| Formula | Case | Theory | Remark | Result |
|---|---|---|---|---|
| m-ZrO₂ (001) slab in vacuum (P21/c, 6 cation layers) | under +1.5% biaxial strain, clean surfaces | PBEsol on r²SCAN+rVV10 geometries | not checked against measurements | surface energy (mean of both faces, relative to the equally strained crystal) 1.57 J/m²; energy relative to the bulk monoclinic (P21/c) phase without strain 476.5 meV per cation; energy of the equally strained crystal that it was cut from relative to the bulk monoclinic (P21/c) phase without strain 24.7 meV per cation; magnitude of the difference between its faces' vacuum levels 0.00 eV |
| a free-standing (111) film of 5 cation layers cut from cubic P-43m HfO2 | at +1.5% biaxial strain, bare, held to its symmetry | PBEsol on r²SCAN+rVV10 geometries | not checked against measurements; keeps its phase only while its symmetry is held | surface energy (mean of both faces, relative to the equally strained crystal) 1.30 J/m²; energy relative to the bulk monoclinic (P21/c) phase without strain 539.2 meV per cation; vacuum level at the polarization's positive face minus that at its negative face 0.05 eV |